{"formula": "KLiTaNbO6", "sg": "R3", "xc": "PW91", "computed lowest direct bandgap [eV]": 2.685}